Calculated properties

crystal & system & method & remark & result \\
\hline
adsorbate-free Cu(100) surface & ordered monolayer of the carboxylic acid C5H10O2 (R-COOH → RCOO* + ½ H2, R = butyl), molecules packed at 3.94 per nm², 1 to a cell & rev-vdW-DF2 & not checked against measurements & SAM formation energy per molecule vs the unfunctionalized surface and gas-phase precursor (negative if exothermic) -1.17 eV; ΔE$_{rxn}$ per unit area (vs uncoated surface + gas, negative if exothermic) -4.6 eV/nm²; work function of the unfunctionalized surface 4.81 eV \\
bare anatase TiO2(101) & ordered monolayer of the amine C18H39N (R-NH2 → RNH2*, R = octadecyl), 5.17 molecules per nm², 2 per cell & rev-vdW-DF2 & not checked against measurements & SAM formation energy per molecule vs the unfunctionalized surface and gas-phase precursor (negative if exothermic) -2.53 eV; ΔE$_{rxn}$ per unit area (vs uncoated surface + gas, negative if exothermic) -13.1 eV/nm² \\
adsorbate-free Mo(110) surface & ordered monolayer of the amine C10H6F17N (R-NH2 → RNH2*, R = 1H,1H,2H,2H-perfluorodecyl), molecules packed at 2.38 per nm², 1 to a cell & BEEF-vdW on rev-vdW-DF2 geometries & not checked against measurements & SAM formation energy per molecule vs the unfunctionalized surface and gas-phase precursor (negative if exothermic) -1.75 eV; work function of the unfunctionalized surface 4.79 eV \\
bare Ir(111) & ordered monolayer of the phosphonic acid C8H19O3P (R-PO(OH)2 → RPO3H* + ½ H2, R = octyl), 5.24 molecules per nm², 1 per cell & BEEF-vdW on rev-vdW-DF2 geometries & not checked against measurements; a thicker slab probably binds a little more strongly & SAM formation energy per molecule vs the unfunctionalized surface and gas-phase precursor (negative if exothermic) -1.08 eV \\
α-cristobalite SiO2(101) with 4.9 single silanols per nm² & ordered monolayer of the aminosilane C15H35NOSi (O-H* + R-SiMe2(NMe2) → O-SiMe2R* + HNMe2, R = 11-hydroxyundecyl), 2.45 molecules per nm², 2 per cell & BEEF-vdW on rev-vdW-DF2 geometries & not checked against measurements & SAM formation energy per molecule vs the unfunctionalized surface and gas-phase precursor (negative if exothermic) -1.46 eV \\
pristine m-WO$_3$(001) & ordered monolayer of the thiol C18H38S (R-SH → RS* + H*, R = octadecyl, H* on a surface anion), molecules packed at 1.84 per nm², 1 to a cell & rev-vdW-DF2 & not checked against measurements; protons moved, so the layer isn't quite the equation's product & SAM formation energy per molecule vs the unfunctionalized surface and gas-phase precursor (negative if exothermic) -2.31 eV; ΔE$_{rxn}$ per unit area (vs uncoated surface + gas, negative if exothermic) -4.3 eV/nm² \\
pristine m-HfO$_2$($\bar{1}$11) & ordered monolayer of the thiol C11H24S (R-SH → RS* + H*, R = undecyl, H* on a surface anion), molecules packed at 2.29 per nm², 1 to a cell & r2SCAN+rVV10 on rev-vdW-DF2 geometries & not checked against measurements & SAM formation energy per molecule vs the unfunctionalized surface and gas-phase precursor (negative if exothermic) -2.66 eV \\
adsorbate-free Ru(0001) surface & ordered monolayer of the thiol C4H10S (R-SH → RS* + ½ H2, R = butyl), molecules packed at 3.97 per nm², 1 to a cell & rev-vdW-DF2 & not checked against measurements & SAM formation energy per molecule vs the unfunctionalized surface and gas-phase precursor (negative if exothermic) -2.42 eV; ΔE$_{rxn}$ per unit area (vs uncoated surface + gas, negative if exothermic) -9.6 eV/nm²; work function of the unfunctionalized surface 5.36 eV \\
Al$_2$O$_3$(0001) (α phase, clean surface) & ordered monolayer of the amine C6H7N (R-NH2 → RNH2*, R = phenyl), molecules packed at 3.41 per nm², 2 to a cell & rev-vdW-DF2 & not checked against measurements & SAM formation energy per molecule vs the unfunctionalized surface and gas-phase precursor (negative if exothermic) -1.83 eV; ΔE$_{rxn}$ per unit area (vs uncoated surface + gas, negative if exothermic) -6.2 eV/nm² \\
H-terminated Si(111) (one H per surface Si atom) & ordered monolayer of the alkyne C6H10 (Si-H* + R-C≡CH → Si-CH=CHR*, R = butyl), molecules packed at 3.91 per nm², 2 to a cell & r2SCAN+rVV10 on rev-vdW-DF2 geometries & not checked against measurements & SAM formation energy per molecule vs the unfunctionalized surface and gas-phase precursor (negative if exothermic) -2.38 eV \\
adsorbate-free W(110) surface & ordered monolayer of the alcohol C8H18O (R-OH → RO* + ½ H2, R = octyl), molecules packed at 4.04 per nm², 2 to a cell & BEEF-vdW on rev-vdW-DF2 geometries & not checked against measurements & SAM formation energy per molecule vs the unfunctionalized surface and gas-phase precursor (negative if exothermic) -1.74 eV; work function of the unfunctionalized surface 5.05 eV \\
bare monoclinic ZrO2(-111) & ordered monolayer of the phosphonic acid C2H7O3P (R-PO(OH)2 → RPO3H* + H*, R = ethyl, H* on a surface anion), 2.25 molecules per nm², 1 per cell & rev-vdW-DF2 & not checked against measurements; protons moved, so the layer isn't quite the equation's product & SAM formation energy per molecule vs the unfunctionalized surface and gas-phase precursor (negative if exothermic) -3.51 eV; ΔE$_{rxn}$ per unit area (vs uncoated surface + gas, negative if exothermic) -7.9 eV/nm² \\
adsorbate-free Cu$_2$O(111) & ordered monolayer of the carboxylic acid C7H5F9O2 (R-COOH → RCOO* + H*, R = 1H,1H,2H,2H-perfluorohexyl, H* on a surface anion), molecules packed at 1.61 per nm², 1 to a cell & BEEF-vdW on rev-vdW-DF2 geometries & not checked against measurements; a non-stoichiometric surface may be more stable; includes a rearrangement of the surface & SAM formation energy per molecule vs the unfunctionalized surface and gas-phase precursor (negative if exothermic) -1.93 eV \\
adsorbate-free Co(0001) surface & ordered monolayer of the alcohol C4H10O (R-OH → RO* + ½ H2, R = butyl), molecules packed at 3.81 per nm², 1 to a cell & rev-vdW-DF2 & not checked against measurements & SAM formation energy per molecule vs the unfunctionalized surface and gas-phase precursor (negative if exothermic) -1.11 eV; ΔE$_{rxn}$ per unit area (vs uncoated surface + gas, negative if exothermic) -4.2 eV/nm²; work function of the unfunctionalized surface 5.23 eV \\